Calculated properties

We ran HSE06@PBE on an ultrathin sheet of Ga3SeTe2 (space group Cm, no. 8) (1 layer thick) and found that its ionization energy is 5.45 eV. When the (10-11) surface of GeSb2Te4 (space group R-3m) (7.3 Å film) is calculated with WC (remark: doubtful: it includes the strain energy of another functional's geometry), the surface energy is 0.38 J/m². We ran SevenNet-0 (machine-learned potential) on SbTa3 (space group Pm-3n, no. 223) and found that its shear modulus (Hill average) is 78.60 GPa, its Young's modulus (Hill average) is 210.6 GPa, its elastic constant C11 is 327.4 GPa, its elastic constant C12 is 164.6 GPa, its elastic constant C44 is 76.81 GPa and its Poisson's ratio (Hill average) is 0.340. We ran DFT-LDA on zinc at the silicon position (site 1 of 2) in PdPtSi2 (space group Pmn21, no. 31) (1 out of 16) and found that its lattice constant a is 3.508 Å, its lattice constant b is 5.539 Å, its lattice constant c is 5.983 Å, its mean distance from the doped site to its 8 nearest neighbours is 2.618 Å and its change in volume per atom is -0.173 %.